Calculated properties

formula, space group, case, functional, remark, result
PbCaF4, R-3m, -, r²SCAN, -, hole eff. mass (directional harmonic avg.) 4.308 m0
ordered Mg0.8Cd0.2S, R3m, on the lattice of Mg4CdSe5, r²SCAN, -, hole eff. mass (directional harmonic avg.) 0.695 m0
CuAlGeSe4, I-4, -1% biaxial strain in the (100) plane, vdW-DF-C09, -, hole eff. mass (directional harmonic avg.) 0.280 m0
In3GaSe3S, P3m1, -3% biaxial strain in the (0001) plane, PBE+D3(BJ), -, hole eff. mass (directional harmonic avg.) 0.279 m0; strain energy 13.99 meV per atom; average of the two in-plane principal stresses (tension taken as positive) -2.874 GPa
sinoite (Si2N2O), -, -0.5% biaxial strain in the (001) plane, GGA-PBE, -, hole eff. mass (directional harmonic avg.) 2.552 m0; strain energy 0.682 meV per atom; average of the two in-plane principal stresses (tension taken as positive) -1.667 GPa
Na3Ba3BiP2, P-6, +1.8% shear strain between [0001] and [11-20], GGA-PBEsol, -, hole eff. mass (directional harmonic avg.) 0.225 m0; strain energy 0.744 meV per atom; shearing stress (τ) 0.437 GPa
ScAlO3, R32, -2% uniaxial strain along [0001], vdW-DF, -, hole eff. mass (directional harmonic avg.) 1.216 m0
La3NbO7, Cmcm, -, r²SCAN, -, hole eff. mass (directional harmonic avg.) 2.115 m0
Ta2O5, Pmm2, -, DFT-LDA, -, hole eff. mass (directional harmonic avg.) 1.847 m0
PbZnNCl, P3m1, -, PBE+D3(BJ), -, hole eff. mass (directional harmonic avg.) 1.132 m0
ordered Ga0.5Al0.5Sb, Pm, -, GGA-PBEsol, -, hole eff. mass (directional harmonic avg.) 0.081 m0
GaAl2N3, P3m1, +1.5% biaxial strain in the (10-10) plane, GGA-PBE, doubtful, hole eff. mass (directional harmonic avg.) 0.545 m0